Simulation summary

[HSE06 hybrid DFT] WSnO4 (#65): largest unsigned sphere-projected magnetic moment among tungsten sites = 0.41 μB
[HSE06 hybrid DFT] Rb3PuAs2O8 (#12): computed band gap = 3.32 eV
[r²SCAN+rVV10] C11H12Cl3N2O2PS (#2): m*h (5° off [101]) = 16 m_e
[r2SCAN meta-GGA] Ga2Pt2MgY (#164): formation energy per atom = -0.98 eV per atom
[r2SCAN meta-GGA] Ni2LaPN (#63): plasma frequency ωp = 3.28 eV, rms band velocity at the Fermi level = 3.01 ×10⁵ m/s, λ × ρ0 = 14.8 ×10⁻¹⁶ Ω m², ħω_p,min = 3.02 eV, max. plasma freq. = 3.50 eV, resistivity–mean free path product along the best axis = 12.8 ×10⁻¹⁶ Ω m²
[r2SCAN meta-GGA] Pu2O9P2 (#64): hull distance = 0.0 meV per atom, cohesive energy Ec = 5.94 eV per atom, ρ = 5.76 g/cm³, heat of formation with spin-orbit effects included = -2.976 eV per atom
[r2SCAN meta-GGA] UGd2Li6N6 (#162): computed band gap = 1.33 eV
[r²SCAN+rVV10] ordered BaTe0.75S0.25 (#13): G-modulus = 20.1 GPa, Young's modulus = 50.6 GPa, ν = 0.26, ρ = 4.95 g/cm³, bulk modulus B = 35.0 GPa, elastic anisotropy (universal index) = 1.4
[r²SCAN+rVV10] Cu2AgI4 (#111): DOS at the Fermi level (SOC included) = 0.64 per eV per atom
[r²SCAN+rVV10] HgFr2I2Cl2 (#11): electric field gradient Vzz at Cl = 9.66 ×10²¹ V/m², η of the EFG at Cl = 0.05, Cl quadrupolar coupling magnitude = 19.1 MHz, highest ν_NQR(Cl) = 9.54 MHz
[r²SCAN+rVV10] C13H5F5O2 (#4): electron effective mass at 2° from the a axis = 10 m_e, electron effective mass me* along the b direction = 12 m_e
[r2SCAN meta-GGA] NiScSb (#194): absorptive part of the interband relative permittivity at 0.5 eV = 32, absorptive part of the interband relative permittivity at 0.75 eV = 32, absorptive part of the interband relative permittivity at 1 eV = 20, absorptive part of the interband relative permittivity at 1.25 eV = 19, absorptive part of the interband relative permittivity at 1.5 eV = 17, absorptive part of the interband relative permittivity at 2 eV = 15